DFT results

compound  theory  remark  computed insulator band gap [eV]
a-Ga0.8Si0.2O1.6 on 4H-SiC  dielectric-dependent PBE0  a learned potential made the glass  5.642
a-Hf0.5Zr0.5O1.71N0.19 on Si  dielectric-dependent PBE0  a learned potential made the glass; this method failed its lab check  4.880
amorphous Zr0.8Si0.2O1.71N0.19 on GaN  dielectric-dependent PBE0  a learned potential made the glass  5.186
a-Hf0.5Sr0.5O1.09N0.27 on 4H-SiC  dielectric-dependent PBE0  a learned potential made the glass  4.159
a-Dy0.9Ta0.1O0.97N0.42 on GaN  dielectric-dependent PBE0  a learned potential made the glass; 4f levels left out  3.905
amorphous Al0.5B0.5O0.91N0.39 on 4H-SiC  dielectric-dependent PBE0  a learned potential made the glass  6.791
a-Y0.7Hf0.3O1.65 on ML MoSe2  dielectric-dependent PBE0  a learned potential made the glass; this method failed its lab check  5.893
a-TbYO3 on GaN  dielectric-dependent PBE0  a learned potential made the glass; 4f levels left out  5.627
amorphous TiO2 on monolayer WSe2  dielectric-dependent PBE0  a learned potential made the glass; this method failed its lab check  4.660
a-Mg2Ta2O7 on 4H-SiC  dielectric-dependent PBE0  a learned potential made the glass  6.293
amorphous La0.7Y0.3O1.29N0.14 on SiGe3  dielectric-dependent PBE0  a learned potential made the glass; this method failed its lab check  3.644
amorphous Sc0.7Mg0.3O1.35 on SiGe3  dielectric-dependent PBE0  a learned potential made the glass; this method failed its lab check  5.845
amorphous Hf0.9Al0.1O1.19N0.51 on 4H-SiC  dielectric-dependent PBE0  a learned potential made the glass  4.380
a-Al0.7Lu0.3O0.91N0.39 on GaN  dielectric-dependent PBE0  a learned potential made the glass  4.924
a-Ga0.6Y0.4O1.29N0.14 on 4H-SiC  dielectric-dependent PBE0  a learned potential made the glass  4.812
a-BTaO4 on GaN  dielectric-dependent PBE0  a learned potential made the glass  6.522
a-Nb0.9Ti0.1O2.45 on SiGe  dielectric-dependent PBE0  a learned potential made the glass; this method failed its lab check  5.404
a-Ca0.9La0.1O1.05 on GaN  dielectric-dependent PBE0  a learned potential made the glass  4.710
a-Sc0.7Hf0.3O1.41N0.16 on GaN  dielectric-dependent PBE0  a learned potential made the glass  4.920
amorphous Al0.5Hf0.5O1.5N0.17 on GaN  dielectric-dependent PBE0  a learned potential made the glass  5.746
a-Si0.8Hf0.2O2 on ML MoS2  dielectric-dependent PBE0  a learned potential made the glass; this method failed its lab check  8.956
a-Al0.8La0.2O0.91N0.39 on InP  dielectric-dependent PBE0  a learned potential made the glass; this method failed its lab check  4.984
a-Ga0.9Ge0.1O1.55 on Si  dielectric-dependent PBE0  a learned potential made the glass; this method failed its lab check  4.823
a-Si0.7Zr0.3O2 on Ge  dielectric-dependent PBE0  a learned potential made the glass; this method failed its lab check  8.191
a-Al0.6La0.4O1.5 on GaN  dielectric-dependent PBE0  a learned potential made the glass  6.324
a-Ca0.6Ti0.4O1.4 on GaN  dielectric-dependent PBE0  a learned potential made the glass  5.958
a-Sc0.8Y0.2O1.5 on GaN  dielectric-dependent PBE0  a learned potential made the glass  5.954
a-BaMgO2 on GaN  dielectric-dependent PBE0  a learned potential made the glass  4.690
amorphous Y0.8Ta0.2O1.7 on Si3Ge  dielectric-dependent PBE0  a learned potential made the glass; this method failed its lab check  5.838
a-Si0.8Ga0.2O1.9 on ML WS2  dielectric-dependent PBE0  a learned potential made the glass; this method failed its lab check  8.219
amorphous La0.9Si0.1O1.55 on Si3Ge  dielectric-dependent PBE0  a learned potential made the glass; this method failed its lab check  5.441
a-Al0.6Lu0.4O1.5 on GaSb  dielectric-dependent PBE0  a learned potential made the glass; this method failed its lab check  6.476